Computed values

Task: estimate the HSE06 result for a Sb$_{As}$ center (site 5 of 5) in ordered In$_{0.625}$Al$_{0.375}$P$_{0.375}$As$_{0.625}$ (space group Pm) (1 in 10) (remark: doubtful: it includes the strain energy of another functional's geometry).
Answer: energy of substitution 0.71 eV

Q: What does r²SCAN give for a Ti$_{W}$ center in Mo$_{2}$TaW$_{2}$ (space group R$\bar{3}$m) (1 in 14)?
A: The energy of substitution is -0.29 eV.

Q: What does r²SCAN+rVV10 give for a N$_{O}$ center (1-fold site) in F$_{3}$O$_{4}$PSn$_{3}$ (space group P1) (1 in 12)?
A: The energy of substitution is 4.30 eV.

Task: estimate the optPBE-vdW result for a Ge$_{P}$ center (next to 4 Ga) in Ga$_{2}$InP$_{2}$Sb (space group Imm2) (1 in 10) (remark: doubtful: it includes the strain energy of another functional's geometry).
Answer: energy of substitution 0.67 eV

Task: estimate the r²SCAN result for La substituting for Sc (next to 8 Mg and 6 Sc) in CaMg5Sc4 (space group P4/mmm) (1 in 16).
Answer: energy of substitution 0.16 eV

Task: estimate the SevenNet-0 (machine-learned potential) result for a Pt$_{Cu}$ center in As$_{2}$Cu$_{2}$U (space group P$\bar{3}$m1) (1 in 12).
Answer: energy of substitution -0.67 eV

Q: What does r²SCAN+SOC give for W substituting for Hf in Mg2HfIn (space group P4/mmm) (1 in 8) (remark: doubtful: it includes the strain energy of another functional's geometry)?
A: The energy of substitution is 2.19 eV.

Q: What does PBEsol give for a Cl$_{F}$ center (site 1 of 3) in CuF$_{5}$Zn (space group C2/c) (1 in 20) (remark: not the ground state; doubtful)?
A: The energy of substitution is 1.68 eV.

Task: estimate the rVV10 result for a Sb$_{Se}$ center (next to 3 Sn) in PtS$_{3}$SeSn (space group Cm) (1 in 6).
Answer: energy of substitution 1.55 eV

Q: What does HSE06 give for Mn substituting for Ti (site 6 of 6) in Ti2CN (space group P3m1) (1 in 24)?
A: The energy of substitution is 2.85 eV.

Task: estimate the PBEsol+D3(BJ) result for Sn substituting for Cu (site 1 of 2) in Cu3PS4 (space group Pmn21) (1 in 12) (remark: doubtful: it includes the strain energy of another functional's geometry).
Answer: energy of substitution 1.67 eV

Task: estimate the PET-OMAD-S (machine-learned potential) result for a Sn$_{In}$ center (site 1 of 2) in In$_{3}$Te$_{4}$ (space group R$\bar{3}$m) (1 in 12) (remark: doubtful: it includes the strain energy of another functional's geometry).
Answer: energy of substitution 0.08 eV